DFT results

| formula | symmetry | system | method | remark | result |
|---|---|---|---|---|---|
| A15 Cr3Pt | Pm-3n | - | WC | - | electronic density of states near the Fermi level (within about 0.4 eV) 1.394 states/eV per atom |
| hexagonal Nb2CuZn3 | P63/mmc, No. 194 | Li-for-Zn substitution (Li_Zn), 1 in 18 | HSE03 | - | electronic density of states near the Fermi level (within about 0.4 eV) 0.736 states/eV per atom |
| monoclinic LaY2In3Te6 | C2/m, No. 12 | Cl-for-Te substitution (Cl_Te) (site 2 of 2), 1 in 18 | TM | doubtful: it includes the strain energy of another functional's geometry | energy of substitution -0.58 eV |
| trigonal CoTeS | P3m1, No. 156 | nanosheet, 2 layers | rMS-RPBEl | doubtful | work function Φ 4.39 eV |
| tetragonal Zr2TiCu | P4/mmm, No. 123 | - | hybrid DFT (HSE06) | - | electronic density of states near the Fermi level (within about 0.2 eV) 0.538 states/eV per atom; average Fermi velocity 3.218 10⁵ m/s |
| cubic WMn2Si | Fm-3m, No. 225 | (110) slab, 4.1 Å film | hybrid DFT (HSE06) | doubtful: it includes the strain energy of another functional's geometry | surface energy γ 1.77 J m-2 |
| rhombohedral RaB2PbO6 | R-3, No. 148 | neutral F interstitial defect (F_i), 30-atom cell | hybrid DFT (HSE06) | - | calculated electronic gap between occupied and empty levels 0.382 eV; net magnetic moment of the simulation cell (spin only) 1 Bohr magnetons; highest spin moment of any atom 0.218 Bohr magnetons |
| TiTa6W | Pm-3 | Mo substituting for W, 1 in 4 | DFT (r2SCAN) | - | unit-cell edge length a 5.231 angstrom; average distance from the dopant site to its 12 nearest neighbors 2.922 angstrom; volumetric strain based on volume per atom -0.044 % |
| Cd3Zn2S2Te3 | Imm2 | (100) surface, 6.4 Å film | r2SCAN+rVV10 | doubtful: it includes the strain energy of another functional's geometry | surface energy γ 0.46 J m-2 |
| cubic Ti6Ni7Al16 | Fm-3m, No. 225 | neutral Ni vacancy (V_Ni) (site 1 of 2), 29-atom cell | HSE12 | - | electronic density of states near the Fermi level (within about 0.4 eV) 0.302 states/eV per atom |
| monoclinic In2Ga4Te3S3 | Cm, No. 8 | nanosheet, 2 layers | r2SCAN+D3(BJ)-ATM | - | energy of cleavage 0.26 J m-2 |
| hexagonal Mg3RhCu2In3 | P-62m, No. 189 | (10-10) slab, 6.6 Å film | DFT-PBEsol | - | work function Φ 4.20 eV |